{"compound": "Ru₂YbGe₂", "space_group": "I4/mmm, no. 139", "method": "LAK", "density of states within about 0.4 eV of the Fermi level [states/eV per atom]": 0.451}
{"compound": "Sn₂Ru", "space_group": "I4/mcm, no. 140", "system": "Be atom occupying a Sn lattice site (BeSn), on 1 of 16 sublattice sites", "method": "r²SCAN", "substitution energy [eV]": 1.18}
{"compound": "In₆Au₅Sb₄", "space_group": "P1, no. 1", "system": "Pb atom occupying an In lattice site (PbIn) (site 5 of 6), on 1 of 12 sublattice sites", "method": "HSE", "remark": "doubtful: it includes the strain energy of another functional's geometry", "substitution energy [eV]": 0.32}
{"compound": "ZrNi5As", "space_group": "P4/mmm", "method": "optB88-vdW", "density of states within about 0.4 eV of the Fermi level [states/eV per atom]": 0.429}
{"compound": "ZnCo₆Ru", "space_group": "P4/mmm, no. 123", "method": "GGA-PBEsol", "spin polarisation near the Fermi level [%]": -24.71, "largest spin moment on one atom [μB]": 1.422}
{"compound": "Cu2ZnSnSe4", "space_group": "I-42m", "system": "W substituting for Sn, 1 in 4", "method": "r2SCAN0", "calculated widest gap near the Fermi level [eV]": 1.362, "calculated gap between filled and empty levels [eV]": 1.362, "net spin moment of the cell [μB]": 2, "largest spin moment on one atom [μB]": 1.366, "experiment": "undoped Cu2ZnSnSe4 (kesterite, I-4): band gap 1.0 eV (approximate value)"}
{"compound": "In₄P₂AsSb", "space_group": "Cm, no. 8", "system": "Se atom occupying an As lattice site (SeAs) (site 2 of 2), on 1 of 6 sublattice sites", "method": "mBEEF", "calculated gap between filled and empty levels [eV]": 0.000}
{"compound": "MgCdZnSe3", "space_group": "P63mc", "system": "(10-10) surface, 10.8 Å film", "method": "HSE", "ionization potential [eV]": 6.28}
{"compound": "GaSF", "space_group": "Pnnm, no. 58", "system": "ultrathin sheet, 1 layer thick", "method": "r2SCAN+D3(BJ)", "hole mass (harmonic mean over directions) [m_e]": 0.577}
{"compound": "AlGaTe₃", "space_group": "Cc, no. 9", "method": "DFT-LDA", "hole mass (harmonic mean over directions) [m_e]": 0.278}
{"compound": "La6Ge3I5", "space_group": "P-1", "system": "neutral La vacancy (next to 4 Ge and 2 I), 28-atom cell, from the pure elements", "method": "DFT-LDA", "remark": "doubtful: it includes the strain energy of another functional's geometry", "defect formation energy [eV]": 4.87}
{"compound": "SrTa4O11", "space_group": "P6322", "system": "Fe substituting for Ta (site 2 of 2), 1 in 8", "method": "r2SCAN0", "calculated widest gap near the Fermi level [eV]": 1.864, "calculated gap between filled and empty levels [eV]": 1.864, "net spin moment of the cell [μB]": 3, "largest spin moment on one atom [μB]": 3.222}
{"compound": "Ti2Ta3NbMn6", "space_group": "I4mm", "method": "GGA-PBEsol", "density of states within about 0.4 eV of the Fermi level [states/eV per atom]": 0.677, "spin polarisation near the Fermi level [%]": -8.57, "energy of mixing from TiNb2Mn3 and TiTa2Mn3 in the P4/mmm structure [meV/atom]": 0.239}
{"compound": "Ga₂SeS", "space_group": "R3m, no. 160", "method": "DFT-LDA", "calculated smallest direct gap [eV]": 1.064}
{"compound": "Hg₃Y", "space_group": "P6₃/mmc, no. 194", "system": "(0001) slab, film thickness 9.7 Å", "method": "HSE", "remark": "doubtful", "density of states within about 0.2 eV of the Fermi level [states/eV per atom]": 0.676}
{"compound": "Ce2In", "system": "(11-20) film, about 8 Å thick", "method": "GGA-PBEsol", "lattice constant a [Å]": 6.557, "lattice constant b [Å]": 9.306, "mean distance to the nearest neighbour [Å]": 3.069, "height between the outermost atoms [Å]": 5.661}
{"compound": "SnGe₃", "space_group": "I4̄2d, no. 122", "system": "(110) slab, H-terminated 8.3 Å slab", "method": "GGA-PBEsol", "calculated band gap [eV]": 0.76}
{"compound": "GaIn₅As₂Sb₄", "space_group": "Cm, no. 8", "system": "Ti atom occupying an In lattice site (TiIn) (site 2 of 5), on 1 of 15 sublattice sites", "method": "GGA-PBEsol", "remark": "doubtful: the moment doesn't fit the electron count, so bands are partly filled on this k-mesh", "net spin moment of the cell [μB]": 0.833, "largest spin moment on one atom [μB]": 0.679}
{"compound": "Ag₂TeO₃", "space_group": "P2₁/c, no. 14", "system": "(001) slab, film thickness 10.8 Å", "method": "r²SCAN", "ionization potential [eV]": 5.04}
{"compound": "AgIr₃Sr₂Ge₄", "space_group": "C222, no. 21", "method": "r²SCAN", "density of states within about 0.4 eV of the Fermi level [states/eV per atom]": 0.560}
{"compound": "RuMoWV", "space_group": "F4̄3m, no. 216", "system": "(110) slab, film thickness 4.3 Å", "method": "GGA-PBEsol", "surface energy [J/m²]": 2.87}
{"compound": "Ir₄Sc₂Mg₂B", "space_group": "I4/mmm, no. 139", "system": "Sn atom occupying a Mg lattice site (SnMg), on 1 of 8 sublattice sites", "method": "PET-OMAD-S (machine-learned potential)", "substitution energy [eV]": 0.48}
{"compound": "Zr6Ru2LiZn3", "space_group": "I4mm", "method": "PET-OMAD-S (machine-learned potential)", "energy of formation [eV per atom]": -0.30}
{"compound": "Cd₅STe₄", "space_group": "I4̄m2, no. 119", "system": "(100) slab, film thickness 9.0 Å", "method": "HSE12s", "electron affinity [eV]": 3.79}